DFT results

According to HSE06 on r2SCAN geometries, an O atom (bonded to 1 In, 1 Ga and 1 Zn at 1.82 to 2.07 Å) (the lower in coupling of 2 such) in amorphous InGaZnO4 of low density (4.75 g/cm³) (defect-free, quenched sample 6) (remark: such values missed their lab check; a learned potential made the glass) has a ¹⁷O quadrupole coupling constant (C_Q) of 4.84 MHz.